First-principles data

alpha-germanium(II) telluride, O_i^×, in the germanium-rich limit, using a cell of 32 atoms; DFT-PBEsol (remark: doubtful: it includes the strain energy of another functional's geometry); formation energy: -0.75 eV
α-LiFeO2-type lithium indate, V_O^×, +1.2% biaxial (001) strain, 32-atom supercell, elemental reference states; MACE-MPA-0+D3(BJ) (machine-learned potential); formation energy: 4.72 eV
LiRuZn2 (space group Fm-3m), neutral Ru-on-Li antisite, 32-atom cell, from the pure elements; SevenNet-0 (machine-learned potential); formation energy: 0.71 eV
α-sodium aluminum dioxide, V_O^×, +1.2% biaxial strain in the (0001) plane of the ordered structure, 28-atom supercell, referenced to the pure elements; MACE-MPA-0 (machine-learned potential); formation energy: 7.92 eV
Mn3O4 (space group I41/amd), neutral H interstitial, 28-atom cell, O-rich; PW91 (remark: doubtful: it includes the strain energy of another functional's geometry); formation energy: 1.05 eV
NiO (space group R-3m), neutral O interstitial, 28-atom cell, Ni-rich; DFT-PBE; formation energy: 3.04 eV
infinite-layer CaCuO2, V_Cu^×, 32-atom host supercell, chemical potentials taken from the elemental phases; MACE-MPA-0 (machine-learned potential); formation energy: 1.00 eV
TlGaSe2 (space group P-6m2), neutral H interstitial, 32-atom cell, from the pure elements; PBE+D3(BJ) (remark: doubtful); formation energy: 0.45 eV
ordered Hf0.5Ti0.5S2 (space group P-3m1), Ti_Hf^×, 24-atom host supercell, chemical potentials taken from the elemental phases; DFT (LDA) (remark: doubtful: it includes the strain energy of another functional's geometry); formation energy: 0.72 eV
Ag2NiSn (space group P4/nmm), Ag_Sn^×, 32-atom host supercell, chemical potentials taken from the elemental phases; DFT-PBEsol (remark: doubtful); formation energy: 0.58 eV
GeBiScTe4, V_Te^× (next to 3 Ge and 3 Sc) in a sheet, 28-atom host supercell, chemical potentials taken from the elemental phases; PET-OMat-S (machine-learned potential); formation energy: 2.31 eV
ZrSn4S10 (space group P-3m1), Sn_i^×, 45-atom host supercell, chemical potentials taken from the elemental phases; PBE+D3(BJ); formation energy: 0.63 eV
tetragonal platinous sulfide, Cu_i^×, -1% biaxial (001) strain, 32-atom supercell, Pt-rich conditions; DFT-PBEsol; formation energy: 1.49 eV
B3NP2 (space group Imm2), neutral O interstitial, 30-atom cell, from the pure elements; PBE+D2 (remark: doubtful: it includes the strain energy of another functional's geometry); formation energy: 0.70 eV
Sc4AlInN6 (space group Cmmm), V_N^× (site 2 of 4), 24-atom host supercell, chemical potentials taken from the elemental phases; AM05 (remark: doubtful: it includes the strain energy of another functional's geometry); formation energy: 2.03 eV
KZnLaH6 (space group P3m1), V_K^×, 54-atom host supercell, chemical potentials taken from the elemental phases; PW91 (remark: doubtful: it includes the strain energy of another functional's geometry); formation energy: 1.76 eV
Mg2HgZnO4 (space group Amm2), V_Mg^×, 32-atom host supercell, chemical potentials taken from the elemental phases; MACE-MPA-0 (machine-learned potential); formation energy: 6.42 eV
Ga3AlN2As2 (space group Cmm2), V_Al^×, 32-atom host supercell, chemical potentials taken from the elemental phases; DFT-PBEsol; formation energy: 2.42 eV
WSSe (space group P-6m2), V_S^× (site 2 of 2), 48-atom host supercell, chemical potentials taken from the elemental phases; DFT-PBE (remark: doubtful: it includes the strain energy of another functional's geometry); formation energy: 3.17 eV
ordered Hf0.75Zr0.25O2 (space group Amm2), V_O^× (site 1 of 6), 24-atom host supercell, chemical potentials taken from the elemental phases; DFT-PBE; formation energy: 5.84 eV
β-nickel monohydride, B_i^×, in the hydrogen-rich limit, using a cell of 32 atoms; DFT-PBE (remark: doubtful: it includes the strain energy of another functional's geometry); formation energy: 1.52 eV
CsCl-type LiHg (space group Pm-3m), neutral H interstitial, 32-atom cell, Hg-rich; DFT-r2SCAN (remark: doubtful: it includes the strain energy of another functional's geometry); formation energy: 0.59 eV
Hf5Si3 (space group P63/mcm), neutral Hf vacancy (15-fold site), 32-atom cell, Si-rich; PET-OMat-S (machine-learned potential); formation energy: 2.42 eV
ordered In0.5Al0.5N (space group Pmn2_1), H_i^×, 32-atom host supercell, chemical potentials taken from the elemental phases; PET-OMat-S (machine-learned potential); formation energy: 1.02 eV